r2SCAN-D4/SMD//B3LYP-D4 with no outer waters and a literature proton hydration energy predicts that H⁺ release from aqueous [Y(SO4)(H2O)7]⁺ to form dissolved [Y(SO4)(OH)(H2O)6] (ligand, in any protonation state: sulfate) (remark: the same calculation in ωB97M-V/SMD missed its lab check; the method's mean absolute error on like measurements is 4.0 log units) has a pKa at 25 °C of 9.3.
HSE06 (relaxed in HSE06) predicts that Cl interstitial defect in amorphous InGaZnO4, cooling rate = 270 K/ps (at a site where it rests at charge -1 as a chloride ion, with Cl bonded to Zn at 2.38 Å, Zn at 2.40 Å, In at 2.75 Å, Fermi level at the conduction band minimum, against ½Cl2) (remark: a learned potential made the glass; not checked against measurements; one site in one model) has a formation energy (charge -1) of -0.97 eV.
r2SCAN on HSE06 geometries gives Pt at a substitutional site paired with S at a substitutional site in diamond cubic silicon (#227) (charge +1, spin 1/2, about C1 symmetry, nucleus: Pt with 3 Si at 2.33 to 2.35 Å and 1 S at 2.45 Å, part of the defect and with the most spin) (remark: transition-metal guests' couplings missed their lab check; the orbital term is left out, and may be large; in a test radical the isotropic part was over 25% off the all-electron value) an axial ¹⁹⁵Pt hyperfine coupling b (A∥ = a + 2b) of 273 MHz.
HSE06 on r2SCAN+rVV10 geometries predicts that P42/nmc tetragonal ZrO2 containing 3.12% germanium and 3.12% cerium on the metal sites (stress-free, one quasi-random Zr30GeCeO64 cell) (remark: the same calculation in r2SCAN+rVV10 missed its lab check) has an energy relative to the polar Pca21 phase of -4.0 meV per formula unit.
PBEsol on rescaled r2SCAN geometries gives a freestanding 1.02-nm-diameter nanowire oriented along the [0001] direction of trigonal Ta2N (ditantalum nitride) (#164) (30 atoms per repeat, as Ta20N10) (remark: functionals differ widely on its moments) a largest atomic magnetic moment of 0.07 μB, a lowest atomic magnetic moment (negative if opposed to the largest) of -0.01 μB and a net sum of the atomic magnetic moments (per 30-atom cell) of 0.40 μB.
HSE06 on r2SCAN geometries predicts that a Ga atom (bonded to 5 O at 1.86 to 2.10 Å) in Ga2O3 (amorphous) (defect-free, quenched sample 6) (remark: such values missed their lab check; a learned potential made the glass) has a quadrupole coupling C_Q of ⁷¹Ga of -17.9 MHz.
LAK ΔSCF on r2SCAN geometries predicts that an O atom (neighbours Ga at 1.89 Å (which has 4 O), Ga at 1.90 Å (4 O), Ga at 2.02 Å (5 O), Ga at 2.05 Å (5 O); 3.69 Å from the defect) at an O vacancy (charge +2; the missing O was bonded to 3 Ga; nearest metals Ga at 1.8 Å, Ga at 1.9 Å, Ga at 2.6 Å, Ga at 3.2 Å and Ga at 3.3 Å) in amorphous GaZnO_x (Ga/Zn = 5/1) (remark: not checked against measurements; a learned potential made the glass; includes a lasting rearrangement of the glass; without the cell's charged background, about 0.2 eV higher per unit of positive charge) has a core-level O 1s binding-energy shift (relative to its element's mean in the defect-free film) of 0.97 eV.
r2SCAN gives a S substitutional on Ru in CsCl-type ruthenium aluminide (remark: not checked against measurements) a lowest principal value of the elastic dipole (positive if it expands the crystal) of 5.8 eV, a middle principal value of the elastic dipole (positive if it expands the crystal) of 5.8 eV and a highest principal value of the elastic dipole (positive if it expands the crystal) of 10.3 eV.
rev-vdW-DF2 gives SiIN(CH3)2* → SiN(CH3)2* + I* on the Si/Ti-terminated C54-TiSi2(131) surface (lattice parameters a < b < c) (remark: this method missed its lab check; a bond is so stretched that an adsorbate may be little more than its pieces) an activation barrier from the adsorbed reactant of 0.37 eV.
harmonic transition-state theory on rev-vdW-DF2 predicts that the Pt(CO)* → Pt* + CO* step on a PtSi(011) surface (b < a < c) terminated by Si and precovered with 15.8 Si atoms per nm² (1.58 nm² cell) (remark: this method missed its lab check on clean surfaces' barriers; the surface itself rearranges; the search may have missed a lower arrangement of the layer) has a log10 of the forward rate constant in s⁻¹ (200 °C) of -0.3, a log10 of the forward rate constant in s⁻¹ (300 °C) of 2.2, a log10 of the forward rate constant in s⁻¹ (400 °C) of 4.0 and a log10 of the backward rate constant in s⁻¹ (300 °C, per site at unit coverages) of 8.3.
RPBE on rescaled r2SCAN geometries gives a freestanding 0.76-nm-diameter nanowire oriented along the [100] direction of cubic Al1 Sc1 (#221) (8 atoms per repeat, as Al4Sc4) a density of states at the Fermi level of 0.792 states/(eV atom).
DD-PBE0 on HSE06 geometries gives an Ir substitutional on Zr in monoclinic zirconia (#14) (charge +2, spin 3/2, about C1 symmetry, nucleus: Zr with 7 O at 2.03 to 2.42 Å, 3.4 Å from the atom with the most spin) a net spin on the atom (in its Voronoi cell) of 0.004 electrons.
rev-vdW-DF2 on r2SCAN+rVV10 geometries predicts that the reaction Ti-O + NH3 → Ti-NH2 + H-O of one molecule with one Ti-O bond in amorphous phase of SrTiO3 (at one 1.78 Å bond picked as typical, with the attacked Ti bonded to 4 O, and the leaving O to 1 Ti and 3 Sr at angles of 99°, 108° and 133° to the bond) (remark: the same calculation in r2SCAN+rVV10 missed its lab check on reaction energies; a learned potential made the glass; other bonds change too; the search is unsure in glasses with a metal; the attacked bond doesn't fully break) has a reaction energy (from the free gas and the empty glass, negative if favourable) of 1.67 eV.
HSE06 predicts that a S substitutional on Si in 4H-silicon carbide (#186) (4H polytype, charge -1, spin 1/2, on the quasi-cubic site of Si, about Cs symmetry, nucleus: Si with 4 C at 1.88 to 1.89 Å, 1.88 Å from the atom with the most spin, mean of 2 alike) (remark: the isotropic part lacks core polarization) has a principal ²⁹Si hyperfine value (smallest in size) of 7.77 MHz, a principal ²⁹Si hyperfine value (middle in size) of 10.6 MHz and a principal ²⁹Si hyperfine value (largest in size) of 11.4 MHz.
DD-r2SCAN predicts that an Al substitutional on Y paired with an O-site vacancy in cubic yttrium oxide (#206) (in its lowest form at each charge) (remark: not checked against measurements) has a lowest principal value of the elastic dipole (positive if it expands the crystal) (charge +2, Fermi level at the valence band top) of -18.9 eV, a middle principal value of the elastic dipole (positive if it expands the crystal) (charge +2, Fermi level at the valence band top) of -8.9 eV and a highest principal value of the elastic dipole (positive if it expands the crystal) (charge +2, Fermi level at the valence band top) of -8.4 eV.
rev-vdW-DF2 gives an ordered monolayer of the carboxylic acid C13H26O2 (R-COOH → RCOO* + ½ H2, R = dodecyl) on Nb(110) (clean surface) (remark: this kind of calculation missed its lab check; at one density or more, a carboxylate has bent over, and binds through its carbon too) a packing density with the lowest energy per molecule (out of 3.72, 4.34 and 5.21) of 3.72 molecules/nm².
r2SCAN ΔSCF on r2SCAN+rVV10 geometries predicts that a Cl atom (bonded to Mo, and to Pd of the surface; one of 2 alike) of intact adsorbed MoO2Cl2 on adsorbate-free Pd (111) facet (coverage 0.95 per nm²) (remark: not checked against measurements; at best metastable, as a reacted form is lower) has a core-level Cl 2p3/2 binding-energy shift (relative to Cl bonded to Mo in gaseous MoO2Cl2, after adding the adsorbate-free surface's work function) of -3.09 eV, an initial-state part of the Cl 2p3/2 shift (relative to Cl bonded to Mo in gaseous MoO2Cl2, after adding the adsorbate-free surface's work function) of -0.13 eV and a final-state (screening) part of the Cl 2p3/2 shift (relative to Cl bonded to Mo in gaseous MoO2Cl2, after adding the adsorbate-free surface's work function) of -2.96 eV.
rev-vdW-DF2//r2SCAN+rVV10 gives the reaction Hf* + 4 F* + 2 H2(g) → Hf vacancy + HfH2F2(g) + 2 HF(g) at a top Hf atom (originally bonded to 6 F; already out on the surface, 6.3 Å from its lattice site) on fluorinated monoclinic HfO2(-111), with 18.3 F per nm² (in a rebuilt form of the surface, 1.31 nm² cell) (remark: r2SCAN+rVV10 missed its lab check on which materials etch; the surface has many rebuilt forms, and lower ones may exist; the surface is metastable, as it has a lower form) an overall reaction energy per atom removed of 6.39 eV.
PBEsol on r2SCAN geometries predicts that interstitial Re in amorphous Ti47N33O20 (relaxed from the largest voids, mean over sites) (remark: the same calculation in r2SCAN missed its lab check; a learned potential made the glass; a lower path may be missing; other atoms move most in some hops; single hops understate the barrier to diffusion) has a barrier of the easiest single hop of 1.95 eV and a solution energy at the easiest hop's saddle (against bulk Re) of 3.76 eV.
RPBE//rev-vdW-DF2 gives the reaction RhCl(CO)2* → Rh(CO)2* + Cl* on Rh(111) precovered with 6.0 CH3 per nm² (1.01 nm² cell) (remark: the layer rearranges into a higher form than its reference, and a lower one may exist; the search may have missed a lower arrangement of the layer; any barrier to entering the layer is left out) an energy of the transition state relative to the gas-phase reactant of -0.65 eV.
HSE06 on r2SCAN+rVV10 geometries predicts that antipolar orthorhombic (Pbca) Hf0.5Zr0.5O2 with Sr on 3.12% of the cation sites and compensating vacancies on 1.56% of the O sites (clamped to the polar phase's (001) plane at +3% biaxial strain, in its own lowest orientation, one quasi-random Zr16Hf15SrO63 cell) (remark: not checked against measurements) has a highest filled level relative to the polar Pca21 film's (aligned at the anions) of -0.16 eV and a lowest empty level relative to the polar Pca21 film's (aligned at the anions) of 0.34 eV.
B3LYP-D4/C-PCM predicts that the earliest intermediate in F⁻ cleavage of Si–Ge in the SiGe model cluster Si(GeH3)(OH)2–GeH3 (aqueous) (2 further explicit waters, etchant at 1 mol/L, associative path; at this point: adduct) has a Si-Ge distance (bond to the leaving group) of 2.423 Å, a Si-F distance (new bond) of 1.765 Å and an angle between the new bond and the bond to the leaving group of 87 degrees.
HSE06-D3(BJ)//r2SCAN+rVV10 gives the etch step (*N)SiF3 + Cl(g) → *N• + SiClF3(g) (Cl• breaking the last Si-N back bond, from the Si side; once the site has reacted with 2 HF) on (0001) surface of β-Si3N4 covered with 6.0 F/nm² and 6.0 NH/nm² (1.50 nm² cell) (remark: this method missed its lab check on barriers; semilocal DFT tends to lower or remove radicals' barriers) an activation barrier (from the adsorbed state) of 0.74 eV and a reverse barrier (from the adsorbed products) of 0.49 eV.
optB88-vdW//rev-vdW-DF2 predicts that B/Ir(100) adlayer system with atomic B (1.19 nm² cell) (remark: the surface itself rearranges; may be far too high, as forms that rebuild the surface were set aside) has a mean formation energy per adsorbate (19.3 per nm², against BH3(g) and H2(g)) of -1.52 eV.